First-principles data

compound & system & theory & remark & result \\
\hline
a free-standing (110) film of 3 cation layers cut from non-polar orthorhombic (Pbcn) HfO2 & indexed on a 4.9 × 5.7 × 5.2 Å cell, bare & r2SCAN+rVV10 & not checked against measurements & effective coordination number in cation layer 1 from the surface, averaged over both faces 5.3; effective coordination number in cation layer 2 from the surface, averaged over both faces 5.9 \\
free-standing α-PbO$_2$-type (Pbcn) TiO$_2$(001) slab with 10 cation layers & indexing cell: 4.5 × 5.5 × 4.9 Å, adsorbates: none & r2SCAN+rVV10 & not checked against measurements & effective coordination number in cation layer 1 from the surface, averaged over both faces 4.3; effective coordination number in cation layer 2 from the surface, averaged over both faces 5.6; effective coordination number in cation layer 3 from the surface, averaged over both faces 5.5; effective coordination number in cation layer 4 from the surface, averaged over both faces 5.6; effective coordination number in cation layer 5 from the surface, averaged over both faces 5.6 \\